DFT results

KGd(CO3)F2 [Fddd, No. 70] was studied in r2SCAN meta-GGA, where its shortest C–O bond length equals 1.28 Å, its shortest Gd–F bond length equals 2.27 Å and its shortest K–F bond length equals 2.53 Å. LaPdBi [P63mc] was studied in r2SCAN+rVV10, where its shortest Pd–Bi bond length equals 2.82 Å and its shortest La–Pd bond length equals 3.11 Å. Within r2SCAN meta-GGA, Pd2CrSe4 [P4_122, No. 91] is found to have a shortest Pd–Se bond length of 2.44 Å and a shortest Cr–Se bond length of 2.52 Å. Within r2SCAN meta-GGA, Ba2Pd2Zn3 [C2/m, No. 12] is found to have a shortest Pd–Zn bond length of 2.59 Å and a shortest Ba–Pd bond length of 3.11 Å. NaIn4I5 [I4/m, No. 87] was studied in r2SCAN+rVV10, where its shortest Na–I bond length equals 3.17 Å and its shortest In–I bond length equals 3.33 Å. Bi3SBr7 [P3m1] was studied in r2SCAN+rVV10, where its shortest Bi–S bond length equals 2.70 Å and its shortest Bi–Br bond length equals 2.88 Å. Within r2SCAN meta-GGA, ScCoPtSn [F-43m] is found to have a shortest Co–Sn bond length of 2.79 Å, a shortest Pt–Sn bond length of 2.79 Å and a shortest Sc–Co bond length of 2.79 Å. Within r2SCAN+rVV10, Na2BaSnS4 [I-42m, No. 121] is found to have a shortest Sn–S bond length of 2.40 Å, a shortest Na–S bond length of 2.70 Å and a shortest Ba–S bond length of 3.32 Å. Within r2SCAN+rVV10, Rb2Er2ZrS6 [C2/m, No. 12] is found to have a shortest Zr–S bond length of 2.59 Å, a shortest Er–S bond length of 2.70 Å and a shortest Rb–S bond length of 3.28 Å. ScPd2Au2 [C2/m, No. 12] was studied in r2SCAN meta-GGA, where its shortest Sc–Pd bond length equals 2.80 Å and its shortest Pd–Au bond length equals 2.84 Å. Within r2SCAN meta-GGA, FrHg3F7 [C2/m] is found to have a shortest Hg–F bond length of 2.16 Å and a shortest Fr–F bond length of 2.92 Å. Within r2SCAN meta-GGA, KCuF3 [P4/mbm, No. 127] is found to have a shortest Cu–F bond length of 1.89 Å and a shortest K–F bond length of 2.84 Å.